Calculated properties

| Crystal | Symmetry | Theory | Result |
|---|---|---|---|
| V₂Si₂O₇ | P1̄ | GW (G₀W₀@r²SCAN) | computed smallest direct band-gap energy Eg,dir 2.60 eV; computed band gap with SOC 2.59 eV; Z_VBM 0.70; quasiparticle weight at the conduction band minimum 0.68 |
| Ce₂UPu₃P₆ | C2/m | DFT (r2SCAN) | density of states at the Fermi energy including spin-orbit interaction 0.97 per eV per atom |
| Mn₂Pd₅Cu | I4/mmm | DFT (r2SCAN) | NN Mn–Pd separation 2.72 Å; NN Pd–Cu separation 2.72 Å; closest Pd–Pd contact distance 2.72 Å |
| C₁₄H₁₆N₂O₂S | P1̄ | r²SCAN+rVV10 shifted to the HSE06 gap | long-wavelength index of refraction 1.81; ε∞ 3.27; real refractive index (589 nm) 1.87; birefringence in the long-wavelength limit 0.170; 589 nm birefringence 0.227; Abbe's number 17 |
| tetragonal perovskite SrCrO₃ | - | r²SCAN+U | V/N 11.1 Å3/atom |
| CoNi3 | R-3m | DFT (r2SCAN) | closest Co–Co contact distance 2.45 Å; closest Ni–Ni contact distance 2.45 Å |
| Ba₃Cr₂NbO₉ | P3̄m1 | r²SCAN+U | bulk modulus B 172 GPa |
| BaEr₂NiO₅ | Immm | r²SCAN+U | bulk/shear modulus ratio 1.88; speed of longitudinal sound waves 5.55 km s⁻¹; shear-wave speed cs 3.10 km s⁻¹; average sound velocity 3.45 km s⁻¹; Debye temperature TD 432 K; minimum lattice thermal conductivity κ_min 1.2 W/mK |
| Cs2NaLiSe2 | Ibam | r²SCAN+rVV10 | mean atoms-in-molecules (AIM) basin volume for Cs 39.0 Å^3; mean atoms-in-molecules (AIM) basin volume for Na 9.6 Å^3; mean atoms-in-molecules (AIM) basin volume for Li 4.1 Å^3; mean atoms-in-molecules (AIM) basin volume for Se 45.8 Å^3 |
| LiCeSbO | P4/nmm | DFT (r2SCAN) | number of 5p electrons per antimony atom in filled states 4.0; EF-referenced center of mass of the occupied Sb 5p partial DOS -1.75 eV; number of 2p electrons per oxygen atom in filled states 4.6; EF-referenced center of mass of the occupied O 2p partial DOS -4.72 eV |
| C₉H₉F₃N₄O₄ | P1̄ | r²SCAN+rVV10 | effective mass of electrons 7.80 m0 |
| CrTiN₂ | R3̄m | DFT (r2SCAN) | magnetic moment per atom 0.51 μ_B/atom |